First-principles data

We ran HSE06 on the F–F complex (FO–FO) in HfSiO4 (I4_1/amd, No. 141) (charge +1, spin 1/2, about C2 symmetry, nucleus: Hf with 8 O at 2.11 to 2.27 Å, 3.66 Å from the atom with the most spin, mean of 2 alike) (remark: this charge is never the stable one; the isotropic part lacks core polarization) and found that its isotropic hyperfine coupling constant of ¹⁷⁷Hf is 7.25 MHz and its dipolar ¹⁷⁷Hf hyperfine coupling constant T (A∥ = a_iso + 2T) is 0.52 MHz.

When h-BN-like Zn0.67Mg0.33O with 8.33% Ca substitution on the cation sublattice, layers constrained to be planar (fully relaxed, single Zn28Mg16Ca4O48 SQS) is calculated with PBEsol (remark: not checked against measurements), the energy relative to the wurtzite-type (B4) structure is 40.8 meV per formula unit.

When the vacancy–S complex (VAl–SN) in AlN (charge 0, spin 1, about Cs symmetry, nucleus: N with 3 Al at 1.88 to 1.89 Å, with the most spin, mean of 2 alike) is calculated with DD-PBE0 on HSE06 geometries, the isotropic ¹⁴N hfcc is 14.8 MHz, the ¹⁴N anisotropic hyperfine constant b (A∥ = a + 2b) is 18.7 MHz, the ¹⁴N nuclear quadrupole coupling constant is 5.44 MHz and the spin density integrated over the atom's Voronoi cell is 0.822 electrons.

We ran r2SCAN+rVV10 on an N atom (in C2CoNO3; bonded to O and Co) of the adsorbed product of the step Co(CO)3(NO) → Co(CO)2(NO)* + CO on NH2- and NH-covered beta-phase Si3N4(0001) (6.0 and 6.0 per nm², respectively) (adsorbate coverage of 0.67 per nm²) (remark: the product may have lower forms) and found that its N–O bond length is 1.17 Å, its N–Co bond length is 1.63 Å and its height relative to the topmost heavy atom of the surface before adsorption is 2.0 Å.

We ran ωB97M-V/SMD//B3LYP-D4 on the aqueous oxidation of the Ge-Ge bond of GeH3-GeH3 (a cluster model of germanium) by peracetic acid with HF (concerted oxidation pathway, 3 extra explicit waters, 1 mol L⁻¹ pre-associated etchant) (remark: this method missed its lab check; B3LYP-D4 and ωB97M-V disagree, so the saddle may be misplaced; probably too high, as this functional overestimates saddles with a long O-O bond; ωB97M-V's barriers for Ge and SiGe are far above those from measured etch rates) and found that its activation free energy at 25 °C (largest rise from the reactants or any earlier minimum) is 160.0 kJ/mol and its base-10 logarithm of the per-bond Eyring rate in s⁻¹ at 25 °C and a pre-associated etchant concentration of 1 mol L⁻¹ is -15.2.

We ran optB88-vdW//rev-vdW-DF2 on the reaction Ru(cymene)(tmm)* → Ru(tmm)* + cymene* on Ru(0001) precovered with 10.1 H per nm² (1.59 nm² cell, cymene: p-cymene, tmm: trimethylenemethane) (remark: the same calculation in rev-vdW-DF2 missed its lab check on clean surfaces' barriers; the search may have missed a lower arrangement of the layer; any barrier to entering the layer is left out; DFT didn't follow the whole path) and found that its E_TS relative to the gas-phase reactant is -0.27 eV.

When Co at an interstitial site (Co_{i}) in zinc-blende Si0.5Ge0.5 (an ordered alloy, charge 0, spin 3/2, about Td symmetry, nucleus: Si with 4 Ge at 2.40 Å, 7.21 Å from the atom with the most spin, mean of 4 alike) is calculated with HSE06, the spin density integrated over the atom's Voronoi cell is 0.003 electrons and the s-orbital spin population in the atom's PAW sphere is 0.001 electrons.

We ran HISS on an O vacancy near the interface of HfO2/SiO2 on Si(001) (model 2) (0.5 Å into the Si from interface 1, the upper (001) face of Si against SiO2, total charge 0, reaction: Si-Si + H2O → Si-OH + H-Si) (remark: one path at one site in one model; not checked against measurements) and found that its activation barrier in the forward direction is 1.53 eV, its reverse activation energy is 1.85 eV and its ΔE_rxn is -0.32 eV.

When the band of the Si-N stretch of NH2 bonded to Si (2 modes per cell) at the reacting site after the step N-H* + HfCl4 → N-HfCl3* + HCl on Si(100)-(2×1) surface made up of H–Si–Si–NH2 dimers with all NH2 groups on one side of the row (in-plane cell area of 1.2 nm²) is calculated with r2SCAN+rVV10 (remark: not checked against measurements; the product may have lower forms), the IR intensity per cell with the field normal to the surface is 6.0 km/mol.

We ran PBEsol at r2SCAN's lattice on the O–O complex (OAs–OAs) in GaAs (charge +2, C2v symmetry, local vibrational mode: the highest of 6, shared by the defect's O and O) and found that its ω_harm (64-site cell, 1 k-point) is 429 cm-1.

When N diffusion along the bcc W Σ5[001](310) STGB is calculated with RPBE (remark: the same calculation in r2SCAN missed its lab check), the barrier to interstitial diffusion of N along [001] is 1.10 eV and the barrier to interstitial diffusion of N along [1-30] is 1.38 eV.

We ran r²SCAN on Sn replacing Y (SnY) in cubic Y2O3 (Ia-3, No. 206) (Y site, CN = 6 (O), d_avg = 2.28 Å, M = 0 μB (q = +1), 1 μB (q = 0)) (remark: one charge is never the lowest (negative U); the host also self-traps holes; such barriers missed their lab check, and real ones can be far lower) and found that its classical activation energy for hole capture at charge 0, from the CC diagram is 0.94 eV.

When gaseous InMe3 (name: trimethylindium (TMIn)) is calculated with G0W0@ωB97X-D3(BJ)//ωB97X-D3(BJ), the binding energy of occupied level 1, counted from the highest, with levels of like energy grouped is 9.2 eV.

When polar orthorhombic (Pca21) HfO2 with Y on 6.25% of the cation sites and Mo on 3.12% of the cation sites (cell relaxed to zero stress, single Hf29Y2MoO64 SQS, all units switched together via the tetragonal structure) is calculated with HSE06 on r2SCAN+rVV10 geometries (remark: not checked against measurements), the ΔE_sw (switching barrier) is 50.2 meV per formula unit.

When lone cesium adatom on suspended monolayer 1H-WSe2 with one W vacancy and its entire first Se coordination shell of six atoms also vacant is calculated with r2SCAN+rVV10 (remark: this method missed its lab check; the empty opening is metastable), the E_bind at the most favourable binding site, free-atom reference, positive when bound is 3.73 eV, the penetration transition-state energy vs. free atom is -2.41 eV, the most favorable site energy measured from bulk cesium is -2.95 eV, the energy of the penetration transition state referenced to bulk Cs is -1.63 eV, the ΔE_min (ref. adatom on pristine sheet) is -2.26 eV and the energy difference between the penetration transition state and an adatom on the pristine sheet, positive if the transition state is higher is -0.95 eV.

When Zr substituting for Ni in amorphous Ni50Ta50 (averaged over sites) is calculated with RPBE on r2SCAN geometries (remark: not checked against measurements; a learned potential made the glass; only 2 sites gave a value), the substitutional formation energy referenced to bulk Zr and bulk Ni is 1.17 eV.

When monoclinic P21/c Hf0.5Zr0.5O2 co-doped with Sc (12.5%) and W (6.25%) on the cation sublattice (fully relaxed, single Hf13Zr13Sc4W2O64 SQS) is calculated with r²SCAN (remark: not checked against measurements), the shortest lattice parameter of the pseudocubic cell is 5.114 Å, the intermediate edge length of the pseudocubic cell is 5.184 Å and the longest pseudocubic lattice parameter is 5.291 Å.

We ran PBEsol on r2SCAN geometries on P substituting for Ru in amorphous Ru46W28N26 (averaged over sites) (remark: not checked against measurements; a learned potential made the glass; only 2 sites gave a value) and found that its substitutional formation energy referenced to bulk P and bulk Ru is -1.14 eV.

We ran HSE06 on Y on Al's site next to interstitial H in alpha-Al2O3 (R-3c) (in its lowest form at each charge) (remark: not checked against measurements) and found that its E(1+/1-) - E_VBM is 5.26 eV, its dε(+1/-1)/dP, referenced to the VBM is 7 meV/GPa and its pressure coefficient of E_C − ε(+1/-1) is 44 meV/GPa.

When an O atom (bonded to 2 In and 1 Zn; 2.91 Å from the defect) at an O vacancy holding two H (charge 0; as two H on metals; the missing O was bonded to 2 In, 1 Ga and 1 Zn; nearest metals Zn at 2.1 Å, Ga at 2.1 Å, In at 2.2 Å, In at 2.3 Å and In at 3.4 Å) in amorphous In-Ga-Zn-O (In:Ga:Zn = 5:1:3) is calculated with LAK on r2SCAN geometries (remark: such values missed their lab check; a learned potential made the glass), the ¹⁷O quadrupole coupling C_Q (eQV_zz/h) is 4.56 MHz.

We ran RPBE//rev-vdW-DF2 on the reaction CuI* + Al* → AlI* + Cu* on Al/Cu-terminated θ-CuAl2(101) (remark: this method puts whole depositions too far uphill) and found that its reaction energy at infinite separation of the adsorbed species is -0.15 eV.

When an O atom (bonded to 3 Ga at 1.86 to 1.88 Å) (the highest in coupling of 3 such) in amorphous In-Ga-O with In:Ga = 1:5 (pristine, quenched model 4) is calculated with LAK on r2SCAN geometries (remark: such values missed their lab check; a learned potential made the glass), the ¹⁷O quadrupole coupling C_Q (eQV_zz/h) is 6.31 MHz.

When an O vacancy near the interface of HfO2 on Ga-terminated GaAs(001) (4.4 Å into the amorphous HfO2 from interface 2, the lower cation-terminated (001) face of GaAs against HfO2, at a site bonded to 3 Hf, Fermi level at the VBM of GaAs, against O2 molecules) is calculated with HISS (remark: one site in one model; not checked against measurements), the E_form(q = +1) is 4.86 eV and the E_form(q = 0) is 6.81 eV.

When a C atom (in C4H12NO3Si; bonded to 3 H and C; C-C 1.51 Å) of the adsorbed product of the step O-SiH2(NEt2)* + O3 → O-SiH2(NEtCHMe-OOOH)* (earlier: SiH2(NEt2)2 binds at O-H and loses NEt2 as HNEt2) on (101) surface of α-cristobalite SiO2 with a single-silanol density of 4.9 nm⁻² (adsorbate coverage of 0.61 per nm²) is calculated with HSE06 ΔSCF on r2SCAN+rVV10 geometries (remark: not checked against measurements; the product may have lower forms), the C 1s CLS referenced to C bonded to 3 H and C in the free SiH2(NEt2)2 molecule is 0.65 eV.